Simulation summary

When a neutral Cd interstitial in Cd3ZnS3Se (space group Amm2) (32-atom cell) is calculated with r2SCANh, the calculated largest energy gap near the Fermi level is 0.971 eV and the calculated electronic gap between occupied and empty levels is 0.971 eV.
We ran DFT (PBEsol) on Al<sub>4</sub>PbBaO<sub>8</sub> (space group Pm) and found that its formation energy is -2.84 eV atom⁻¹.
We ran HISS on a (001) slab of CoHfSi (space group Pnma) (14.0 Å film) and found that its work function is 3.54 eV.
When Zn<sub>2</sub>HgSe<sub>2</sub>Te (space group P3m1) is calculated with DFT (PBEsol), the Voigt–Reuss–Hill shear modulus is 20.79 GPa, the Hill-averaged Young's modulus is 55.29 GPa, the C11 is 84.52 GPa, the C12 is 38.92 GPa, the C13 is 35.46 GPa and the C33 is 98.51 GPa.
When a 2D slab of ordered Zr<sub>0.25</sub>Ti<sub>0.75</sub>Te<sub>2</sub> is calculated with HISS, the calculated electronic gap between occupied and empty levels is 0.041 eV.
We ran DFT (r2SCAN) on Ni<sub>11</sub>SbGe<sub>4</sub>S<sub>16</sub> (space group I-4m2) and found that its a is 7.277 angstrom and its lattice parameter c is 20.92 angstrom.
We ran AM05 on Ni<sub>5</sub>Ir<sub>4</sub> (space group I4/mmm) and found that its DOS within ~0.4 eV of E<sub>F</sub> is 1.491 states/eV per atom.
When a neutral missing In atom in InNiSc<sub>2</sub> (space group P4/mmm) (32-atom cell) is calculated with DFT (r2SCAN), the mean outward relaxation of the nearest neighbours around the defect is -0.028 angstrom and the largest displacement magnitude among host-lattice atoms is 0.036 angstrom.
We ran hybrid DFT (HSE06) on Sn<sub>3</sub>CuPd<sub>4</sub>Ba<sub>2</sub> (space group P-4m2) and found that its DOS within ~0.4 eV of E<sub>F</sub> is 0.476 states/eV per atom.
When a (001) slab of SnSr<sub>2</sub>S<sub>3</sub> (space group C2/c) (4.0 Å film) is calculated with SG4 (remark: doubtful: it includes the strain energy of another functional's geometry), the surface energy σ is 0.57 J/m².
We ran DFT (r2SCAN) on Cr substituting for Cu in CuO (space group P42/mmc) (1 in 16) and found that its DOS within ~0.4 eV of E<sub>F</sub> is 0.178 states/eV per atom, its near-E<sub>F</sub> spin polarization is 7.93 %, its total spin magnetic moment of the cell is 2.992 μ_B and its largest atomic spin magnetic moment is 2.874 μ_B.
We ran DFT (r2SCAN) on a 2D slab of ZrHf<sub>2</sub>S<sub>3</sub>Se<sub>3</sub> (space group P31m) (2 layers) (remark: doubtful) and found that its ionization potential (IP) is 6.17 eV.
When Mn substituting for Sc (12-fold site) in Sc6MoAs2 (space group P-62m) (1 in 18) is calculated with DFT (PBEsol), the DOS within ~0.4 eV of E<sub>F</sub> is 0.828 states/eV per atom, the near-E<sub>F</sub> spin polarization is 0.88 %, the total spin magnetic moment of the cell is 2.951 μ_B and the largest atomic spin magnetic moment is 2.893 μ_B.
When the (100) surface of PtAl3 (space group Pnma) (13.7 Å film) is calculated with DFT (LDA), the work function is 4.52 eV.
We ran HSE03 on a (100) slab of NiPd<sub>3</sub> (space group I4/mmm) (5.7 Å film) and found that its work function is 4.80 eV.
We ran hybrid DFT (HSE06) on PdTi<sub>2</sub>Si<sub>2</sub> (space group C2/m) and found that its DOS within ~0.4 eV of E<sub>F</sub> is 0.403 states/eV per atom.
We ran SCAN+rVV10 on a (101) slab of Bi<sub>2</sub>PdLa (space group P4/nmm) (8.4 Å film) and found that its DOS within ~0.2 eV of E<sub>F</sub> is 0.664 states/eV per atom.
When a (100)-oriented slab of Ru<sub>2</sub>ZrSi<sub>2</sub> (about 8 Å thick (on the ordered crystal's own axes), with Co for the outermost Ru) is calculated with DFT (r2SCAN), the work function is 4.59 eV.
When ZnAgScY (space group F-43m) is calculated with optB88-vdW, the DOS within ~0.4 eV of E<sub>F</sub> is 0.973 states/eV per atom.
We ran DFT (PBEsol) on a (11-20) slab of wurtzite CdO (9.1 Å film) and found that its mean nearest-neighbour distance is 2.150 angstrom, its height difference between the highest and lowest nuclei in the film is 7.355 angstrom and its minimum interatomic distance is 2.105 angstrom.
When a (0001) slab of SnInBr<sub>3</sub> (space group R-3) (14.2 Å film) is calculated with DFT (PBEsol), the conduction band minimum below the vacuum level is 2.82 eV.
We ran WC on Sr substituting for Ba in BaMg2Ga6 (space group Immm) (1 in 4) and found that its DOS within ~0.4 eV of E<sub>F</sub> is 0.320 states/eV per atom.
We ran r2SCAN+rVV10 on a Sb substitutional on Se in In<sub>2</sub>AgMnSe<sub>4</sub> (space group I-42m) (1 in 16) (remark: doubtful: it includes the strain energy of another functional's geometry) and found that its ΔE<sub>sub</sub> is 0.61 eV.
We ran HISS on a (11-20) slab of Ga<sub>3</sub>Co<sub>4</sub>Mg (space group R-3m) (4.0 Å film) (remark: doubtful) and found that its work function is 3.84 eV.